DFT results

* HgIn4Te3 (space group P2/c, No. 13), Bi replacing Te (Bi(Te)) (site 2 of 3), 1 of 12 replaced: MS-PBEl (remark: doubtful: it includes the strain energy of another functional's geometry) substitution energy 0.72 eV
* La2PtGa (space group P21/m), neutral Ga vacancy, 32-atom cell, from the pure elements: DFT-r2SCAN formation energy 1.28 eV
* CaRh2 (space group Fd-3m, No. 227), neutral N interstitial (N(i)), cell size N_atoms = 24: DFT-r2SCAN density of states within about 0.4 eV of the Fermi level 0.816 states/eV per atom
* CdPbSe4Sn2 (space group Pmmm, No. 47), neutral Sn vacancy (V(Sn)), supercell size: 32 atoms, reference: pure elements: r2SCAN+rVV10 (remark: doubtful) formation energy 0.67 eV
* (10-11) Se3Y2 surface (space group R-3c, No. 167), d_slab = 5.9 Å: DFT-HSE06 surface energy 0.57 J/m²
* IrPt2S6 (space group C2/m), sheet, 1 layer: r2SCAN+D3(BJ) formation energy -0.36 eV per atom
* CaIr2Sn2 (space group P4/nmm, No. 129), neutral Sn antisite on the Ir site (Sn(Ir)) (5-fold site), supercell size: 30 atoms, reference: pure elements: PET-OMat-S (machine-learned potential) formation energy 1.33 eV
* Co5NbRuW (space group Pmm2, No. 25), neutral W antisite on the Nb site (W(Nb)), cell size N_atoms = 32: TM density of states within about 0.4 eV of the Fermi level 0.842 states/eV per atom
* HfTa3 (space group P4/mmm, No. 123): DFT-PBEsol bulk modulus 176 GPa
* BeCd3Te3Se (space group R3m): DFT-HSE06 volume 30.0 Å³ per atom
* AgMg6Pt5 (space group P2/m, No. 10): DFT-r2SCAN volume 15.8 Å³ per atom
* ZrSn2Se6 (space group P-3m1), neutral Zr vacancy, 36-atom cell, from the pure elements: DFT (LDA) (remark: doubtful: it includes the strain energy of another functional's geometry) formation energy 6.69 eV
* Mg2HfO4 (space group I41/amd), neutral O vacancy, 28-atom cell, from the pure elements: DFT-HSE06 (remark: doubtful: two programs disagree under PBEsol) formation energy 6.83 eV
* AuBa2BrO2 (space group R-3m, No. 166), neutral Br vacancy (V(Br)), cell size N_atoms = 24: ωB97X (remark: doubtful: the run may have ended in a false, metastable or unconverged electronic or spin state) calculated widest gap near the Fermi level 3.287 eV, calculated gap between filled and empty levels 1.942 eV, largest spin moment on one atom 0.017 μB
* (1 0 0) Ag2AuIn surface (space group I-4m2, No. 119), d_slab = 6.3 Å: HISS calculated band gap 0.00 eV
* MgZr3 (space group Pmmn, No. 59): DFT-PBEsol formation energy 0.04 eV per atom
* BaCa3Al8 (space group Cm), In substituting for Al (site 2 of 4), 1 in 24: DFT-r2SCAN density of states within about 0.4 eV of the Fermi level 0.475 states/eV per atom
* HfS2Se2Sn (space group P3m1, No. 156), Cl replacing Se (Cl(Se)) (site 2 of 4), 1 of 16 replaced: rVV10 (remark: doubtful) calculated widest gap near the Fermi level 0.301 eV
* GdO6Sc2Y (space group Pmn21, No. 31): HISS magnetic moment 0.70 μB per atom
* Bi2Pd6Sn (space group Cm, No. 8), Ga replacing Sn (Ga(Sn)), 1 of 4 replaced: DFT-PBEsol density of states within about 0.4 eV of the Fermi level 0.417 states/eV per atom
* (1 1 0) Co4FeIr surface (space group Pmmm, No. 47), d_slab = 6.2 Å: DFT-r2SCAN (remark: not the ground state) density of states within about 0.2 eV of the Fermi level 0.848 states/eV per atom, spin polarisation near the Fermi level -63.16 %, largest spin moment on one atom 3.003 μB
* AlAuHfNi (space group P-3m1, No. 164), Sc replacing Hf (Sc(Hf)), 1 of 8 replaced: DFT-r2SCAN substitution energy -0.45 eV
* AsNaRb2 (space group P63/mmc, No. 194), Sn replacing As (Sn(As)), 1 of 8 replaced: DFT-PBEsol (remark: doubtful: the moment doesn't fit the electron count, so bands are partly filled on this k-mesh) net spin moment of the cell 1.25 μB, largest spin moment on one atom 0.436 μB
* HfRh6Sb (space group P4/mmm, No. 123), neutral C interstitial (C(i)), supercell size: 32 atoms, reference: pure elements: r2SCAN-L (remark: doubtful: it includes the strain energy of another functional's geometry) formation energy 0.26 eV